{"compound": "diamond cubic silicon", "system": "As–Si defect pair (As_Si–Si_i), total magnetic moment 0 μB for q = +3 and 1 μB for q = +2", "method": "HISS", "remark": "one charge is never the lowest (negative U); the pair isn't bound at some charges; this method missed its lab check", "(3+/2+) defect level above the top of the valence band [eV]": 0.38, "(3+/2+) defect level below the bottom of the conduction band [eV]": 1.04}
{"compound": "GaAlSb2", "space_group": "P-4m2", "system": "Ge on Sb's site, an ordered alloy", "method": "HSE06 + a hydrogenic model with r2SCAN's band mass", "remark": "spin-orbit coupling matters here, and is left out; not checked against measurements", "(0/−) defect level above the top of the valence band [eV]": 0.02, "(0/−) defect level below the bottom of the conduction band [eV]": 1.07}
{"compound": "α-tellurium dioxide", "space_group": "P4_12_12", "system": "P atom occupying an O lattice site (PO)", "method": "r2SCAN with HSE06 band edges", "remark": "an unsure finite-size correction; the host's gap may be too narrow; the carriers probably lie mostly on the host's atoms; this method missed its lab check", "(5+/3+) defect level above the top of the valence band [eV]": 1.89, "(5+/3+) defect level below the bottom of the conduction band [eV]": 2.28}
{"compound": "baddeleyite (zirconium oxide)", "system": "Nb atom occupying a Zr lattice site (NbZr), total magnetic moment 1 μB for q = 0 and 2 μB for q = -1", "method": "DD-r2SCAN", "(0/−) defect level above the top of the valence band [eV]": 4.76, "(0/−) defect level below the bottom of the conduction band [eV]": 1.25}
{"compound": "orthorhombic antimony(III) sulfide", "system": "Pb atom occupying a Sb lattice site (PbSb), substitutional on Wyckoff letter c (multiplicity 4), sulfur coordination number 6, mean neighbour distance 2.84 Å", "method": "HSE06", "remark": "spin-orbit coupling matters here, and is left out; not checked against measurements", "(+/−) defect level above the top of the valence band [eV]": 0.44, "(+/−) defect level below the bottom of the conduction band [eV]": 1.39}
{"compound": "indium gallium zinc oxide", "space_group": "R3m", "system": "interstitial Pt (Pt_i)", "method": "r2SCAN with HSE06 band edges", "remark": "a lower state may be missing; spin-orbit coupling matters here, and is left out; less sure for a partly filled d or f shell; the host's gap may be too narrow", "(2+/0) defect level above the top of the valence band [eV]": 2.15, "(2+/0) defect level below the bottom of the conduction band [eV]": 0.88}
{"compound": "2H-aluminum nitride", "system": "Tc atom occupying an Al lattice site (TcAl), spin-polarized, total moment 4 μB at charge state 0 and 5 μB at charge state -1, not the lowest-energy structure but a metastable one at charge state 0", "method": "r2SCAN", "remark": "this method missed its lab check", "(0/−) defect level above the top of the valence band [eV]": 3.09, "(0/−) defect level below the bottom of the conduction band [eV]": 1.82}
{"compound": "V_Sn center (V = vanadium) in free-standing monolayer SnS2 (1T polytype)", "method": "HSE06", "remark": "such values missed their lab check", "(−/2−) defect level above the top of the valence band [eV]": 3.08, "(−/2−) defect level below the bottom of the conduction band [eV]": -0.55, "absolute (-1/-2) transition level (vacuum level = 0) [eV]": -4.37}
{"compound": "WO3", "space_group": "P21/c", "system": "Er on W's site", "method": "r2SCAN with HSE06 band edges", "remark": "the host's gap is unsure; the carriers probably lie mostly on the host's atoms; 4f levels left out", "(+/0) defect level above the top of the valence band [eV]": 0.98, "(+/0) defect level below the bottom of the conduction band [eV]": 2.12}
{"compound": "rhombohedral lanthanum aluminum oxide", "system": "Mn atom occupying an Al lattice site (MnAl), total magnetic moment 4 μB for q = 0 and 5 μB for q = -1", "method": "HSE06", "(0/−) defect level above the top of the valence band [eV]": 3.53, "(0/−) defect level below the bottom of the conduction band [eV]": 1.93}
{"compound": "ferroelectric orthorhombic hafnium dioxide", "system": "Sc–H defect pair (Sc_Hf–H_i), most stable geometry for each charge state", "method": "r2SCAN", "remark": "not checked against measurements", "(0/2−) defect level above the top of the valence band [eV]": 3.46, "pressure coefficient of ε(0/-2) − EV [meV/GPa]": 9, "pressure coefficient of the energy separation from the (0/-2) level up to the CBM [meV/GPa]": 2}
{"compound": "c-boron nitride", "system": "C–Si defect pair (CN–SiB), most stable geometry for each charge state", "method": "DD-r2SCAN", "remark": "not checked against measurements", "(+/0) defect level above the top of the valence band [eV]": 0.33, "pressure coefficient of ε(+1/0) − EV [meV/GPa]": 1, "pressure coefficient of the energy separation from the (+1/0) level up to the CBM [meV/GPa]": 3}
{"compound": "hexagonal lanthanum(III) oxide", "space_group": "P-3m1", "system": "Sb atom occupying a La lattice site (SbLa), spin-polarized, total moment 1 μB at charge state -1 and 0 μB at charge state -2, not the lowest-energy structure but a metastable one at charge state -2", "method": "DD-r2SCAN", "remark": "one charge is never the lowest (negative U)", "(−/2−) defect level above the top of the valence band [eV]": 4.27, "(−/2−) defect level below the bottom of the conduction band [eV]": 1.77}
{"compound": "HfZrO4", "space_group": "Cmmm", "system": "Sr on Zr's site", "method": "HSE06", "remark": "the host's gap may be too narrow", "(+/2−) defect level above the top of the valence band [eV]": 0.69, "(+/2−) defect level below the bottom of the conduction band [eV]": 4.67}
{"compound": "sapphire (aluminium oxide)", "system": "Si atom occupying an Al lattice site (SiAl), spin-polarized, total moment 1 μB at charge state 0 and 0 μB at charge state -1, not the lowest-energy structure but a metastable one at charge state -1", "method": "HISS", "remark": "one charge is never the lowest (negative U); this method missed its lab check", "(0/−) defect level above the top of the valence band [eV]": 7.69, "(0/−) defect level below the bottom of the conduction band [eV]": 1.76}
{"compound": "Pd adatom on free-standing monolayer GaS", "method": "r2SCAN+rVV10", "remark": "the same atoms are lower as another defect; an unsure charge correction; such values missed their lab check", "(−/2−) defect level above the top of the valence band [eV]": 3.14, "(−/2−) defect level below the bottom of the conduction band [eV]": -0.33, "absolute (-1/-2) transition level (vacuum level = 0) [eV]": -3.35}
{"compound": "3C-SiC", "space_group": "F-43m", "system": "Pt on Si's site, net spin 0 μB at charge +2 and 1 μB at charge +1", "method": "HSE06", "remark": "the same atoms are lower as another defect", "(2+/+) defect level above the top of the valence band [eV]": 0.69, "(2+/+) defect level below the bottom of the conduction band [eV]": 1.54}
{"compound": "rutile titania", "system": "Co atom occupying a Ti lattice site (CoTi)", "method": "r2SCAN with HSE06 band edges", "remark": "not converged with the cell's size; less sure for a partly filled d or f shell; the host's gap is unsure; this method missed its lab check", "(2−/3−) defect level above the top of the valence band [eV]": 3.04, "(2−/3−) defect level below the bottom of the conduction band [eV]": 0.34}
{"compound": "alpha-arsenic(III) telluride", "space_group": "C2/m", "system": "interstitial Pt (Pt_i)", "method": "DD-RSH-CAM", "remark": "a lower state may be missing; spin-orbit coupling matters here, and is left out; less sure for a partly filled d or f shell; a charge may not be stable; this method missed its lab check", "(3+/2+) defect level above the top of the valence band [eV]": 0.05, "(3+/2+) defect level below the bottom of the conduction band [eV]": 0.55, "(2+/+) defect level above the top of the valence band [eV]": 0.10, "(2+/+) defect level below the bottom of the conduction band [eV]": 0.50, "(+/0) defect level above the top of the valence band [eV]": 0.14, "(+/0) defect level below the bottom of the conduction band [eV]": 0.47}
{"compound": "wurtzite gallium(III) nitride", "space_group": "P6_3mc", "system": "F–S defect pair (FN–SN), total magnetic moment 1 μB for q = +2 and 0 μB for q = +1", "method": "HISS", "remark": "one charge is never the lowest (negative U); the pair isn't bound at some charges; this method missed its lab check", "(2+/+) defect level above the top of the valence band [eV]": 1.97, "(2+/+) defect level below the bottom of the conduction band [eV]": 2.09}
{"compound": "zirconium orthosilicate", "space_group": "I4_1/amd", "system": "Zr vacancy (VZr), total magnetic moment 1 μB for q = -1 and 0 μB for q = -2", "method": "r2SCAN", "remark": "one charge is never the lowest (negative U); this method missed its lab check", "(−/2−) defect level above the top of the valence band [eV]": 0.75, "(−/2−) defect level below the bottom of the conduction band [eV]": 4.48}
{"compound": "beta-Ga2O3", "space_group": "C2/m", "system": "vacancy of Ga next to interstitial H, on the Ga site with 4 O neighbours at a mean 1.84 Å, net spin 1 μB at charge -1 and 0 μB at charge -2, in a metastable form at charge -2", "method": "HISS", "remark": "this method missed its lab check", "(−/2−) defect level above the top of the valence band [eV]": 2.91, "(−/2−) defect level below the bottom of the conduction band [eV]": 2.48}
{"compound": "quartz (silicon dioxide)", "space_group": "P3_221", "system": "S–Sn defect pair (SO–SnSi), spin-polarized, total moment 1 μB at charge state +3 and 0 μB at charge state +2, not the lowest-energy structure but a metastable one at charge state +3", "method": "r2SCAN", "remark": "it has rearranged away from the named sites; one charge is never the lowest (negative U); an unsure charge correction; one charge would lose its carrier to a band; this method missed its lab check", "(3+/2+) defect level above the top of the valence band [eV]": -0.58, "(3+/2+) defect level below the bottom of the conduction band [eV]": 7.19}
{"compound": "rutile MgF2", "space_group": "P42/mnm", "system": "Br on F's site", "method": "DD-RSH-CAM", "remark": "the carriers may be the host's own; a charge may not be stable; the host's gap may be too wide", "(4+/2+) defect level above the top of the valence band [eV]": 3.73, "(4+/2+) defect level below the bottom of the conduction band [eV]": 10.48}
{"compound": "ferroelectric LiTaO3", "space_group": "R3c", "system": "Gd on Ta's site", "method": "DD-RSH-CAM", "remark": "4f levels left out", "(4+/3+) defect level above the top of the valence band [eV]": 1.30, "(4+/3+) defect level below the bottom of the conduction band [eV]": 5.24, "(3+/2+) defect level above the top of the valence band [eV]": 1.94, "(3+/2+) defect level below the bottom of the conduction band [eV]": 4.60, "(2+/2−) defect level above the top of the valence band [eV]": 2.16, "(2+/2−) defect level below the bottom of the conduction band [eV]": 4.38}
{"compound": "hafnium orthosilicate", "space_group": "I4_1/amd", "system": "C atom occupying a Hf lattice site (CHf)", "method": "HSE06", "remark": "a charge may not be stable; the carriers may be the host's own; the host's gap may be too narrow", "(2+/+) defect level above the top of the valence band [eV]": 1.11, "(2+/+) defect level below the bottom of the conduction band [eV]": 6.13}
{"compound": "ordered In0.125Al0.875N", "space_group": "Cm", "system": "Pd atom occupying an Al lattice site (PdAl), chemically ordered alloy, 2a site, 4 N neighbors, mean bond length 1.91 Å", "method": "DD-RSH-CAM", "remark": "less sure for a partly filled d or f shell; a charge may not be stable", "(2+/+) defect level above the top of the valence band [eV]": 0.14, "(2+/+) defect level below the bottom of the conduction band [eV]": 5.07}
{"compound": "wurtzite zinc(II) oxide", "space_group": "P6_3mc", "system": "Ag–Al defect pair (AgZn–AlZn), most stable geometry for each charge state", "method": "r2SCAN", "remark": "not checked against measurements", "(+/0) defect level above the top of the valence band [eV]": 0.13, "pressure coefficient of ε(+1/0) − EV [meV/GPa]": -5, "pressure coefficient of the energy separation from the (+1/0) level up to the CBM [meV/GPa]": 15}
{"compound": "diamond-cubic germanium", "system": "C–C defect pair (CGe–CGe), total magnetic moment 1 μB for q = -1 and 0 μB for q = -2", "method": "HSE06", "remark": "the spin is unsure; the pair isn't bound at some charges", "(−/2−) defect level above the top of the valence band [eV]": 0.64, "(−/2−) defect level below the bottom of the conduction band [eV]": 0.15}
{"compound": "cubic diamond (carbon)", "system": "vacancy–H defect pair (V_C–H_i), total magnetic moment 0 μB for q = +1 and 1 μB for q = 0", "method": "HISS", "remark": "may be a broken-symmetry spin state; this method missed its lab check", "(+/0) defect level above the top of the valence band [eV]": 0.50, "(+/0) defect level below the bottom of the conduction band [eV]": 5.52}
{"compound": "Ag_i in amorphous InGaZnO4", "system": "cell average, taking the minimum-energy configuration from each cell", "method": "PBEsol on r2SCAN geometries", "remark": "not checked against measurements; a learned potential made the glass", "(2+/+) defect level above the top of the valence band [eV]": 0.24}
{"compound": "oxygen interstitial defect in amorphous In-Ga-Zn oxide of metal composition In:Ga:Zn = 2:3:1", "system": "where the defect of charge 0 is a peroxide species, first O coordinated to Ga at 2.09 Å and In at 2.26 and 2.42 Å, second to In at 2.18 and 2.28 Å", "method": "HSE06 (relaxed in HSE06)", "remark": "a learned potential made the glass; not checked against measurements, and a related check on crystals missed; one site in one model; includes a lasting rearrangement of the glass", "(0/2−) defect level above the top of the valence band [eV]": 1.64}